Formula; Case; Functional; Remark; Kinetic isotope effect on the forward rate, hydrogen over deuterium (at 125 °C); Kinetic isotope effect on the forward rate, hydrogen over deuterium (at 400 °C)
(Ga2Al)≡N• dangling bond near the Si₃N₄/polar Al₀.₂₅Ga₀.₇₅N interfaces; 0.9 Å into the Al0.25Ga0.75N from interface 2, the N face, (000-1), of Al0.25Ga0.75N against Si3N4, total charge +1, reaction: N-H + H on an anion → bare N + H2; r2SCAN + harmonic transition-state theory; "one path at one site in one model; only H's modes are counted; no tunnelling; not checked against measurements"; 10.3; 3.7